Co8Pt3 (C2/m) / DFT (PBEsol) / net magnetic moment μ: 1.34 μB/atom
Co3Pt (I4/mmm), -4.5% strain along [001], no Poisson relaxation / DFT (r2SCAN) / net magnetic moment μ: 1.47 μB/atom
MoRuIrO6 (P3m1), (0001) plane strained biaxially by -2.4% / DFT (LDA) / net magnetic moment μ: 0.19 μB/atom
Co2Al (P63/mmc), on the lattice of Pd2Al / DFT (r2SCAN) / net magnetic moment μ: 1.15 μB/atom
HoY2O4I (P4/mmm) / DFT (r2SCAN) / net magnetic moment μ: 0.50 μB/atom
MnAlSn (P4/nmm), moments aligned in the same direction / DFT (PBEsol) / net magnetic moment μ: 0.64 μB/atom
CsVSe2 (C2/c), spins alternating (110) planes / hybrid DFT (HSE06) / net magnetic moment μ: 0.00 μB/atom
Sc3FeIn (Pm-3m), constrained to the La3FeIn lattice / DFT (PBEsol) / net magnetic moment μ: 0.00 μB/atom
Mn4Pd5 (I4/mmm) / hybrid DFT (HSE06) (remark: not the ground state) / net magnetic moment μ: 2.08 μB/atom
TmMn2Ge2 (I4/mmm) / hybrid DFT (HSE06) / net magnetic moment μ: 1.98 μB/atom
CrP2Se6 (R3), (0001) plane strained biaxially by +1.5% / GAM / net magnetic moment μ: 0.22 μB/atom
Zr2CoAs2 (P63/mmc) / DFT (r2SCAN) / net magnetic moment μ: 0.18 μB/atom
Cs2FeBrF6 (I4/mmm), -2.4% strain applied along the [110] axis / HSE12 / net magnetic moment μ: 0.50 μB/atom
MgAgAs-type ErNiSb / DFT (LDA) / net magnetic moment μ: 0.93 μB/atom
CoPt2Cu3 (Pmmm), (001) plane strained biaxially by +1.5% / LDA (VWN) / net magnetic moment μ: 0.39 μB/atom
FeCo4Pt6Zn (Pmm2) / hybrid DFT (HSE06) (remark: doubtful: the cell isn't fully relaxed) / net magnetic moment μ: 1.22 μB/atom
K2CrSi3O9 (P1) / DFT (r2SCAN) / net magnetic moment μ: 0.13 μB/atom
Rh5Co (P4/mmm), -2% strain applied along the [001] axis / DFT (r2SCAN) / net magnetic moment μ: 0.00 μB/atom
InSnCrCl6 (P3) / vdW-DF-cx / net magnetic moment μ: 0.33 μB/atom
Na6CrFeSi2C2O14 (Pm), [010]–[100] shear strain: +2.25% / MN12-SX (remark: not the ground state) / net magnetic moment μ: 0.31 μB/atom
CrNiAl2 (P4/mmm) / PBEsol+SOC / net magnetic moment μ: 0.55 μB/atom
CaMnPH (P63mc) / WC (remark: not the ground state) / net magnetic moment μ: 0.92 μB/atom
NiV2S4 (C2/m), on the lattice of NiAl2S4 / MGGAC (remark: doubtful: the cells may be in different spin or electronic states, so their differences needn't come from the stated change) / net magnetic moment μ: 0.57 μB/atom
Pt3Mn4 (R3) / DFT (r2SCAN) (remark: not the ground state) / net magnetic moment μ: 2.40 μB/atom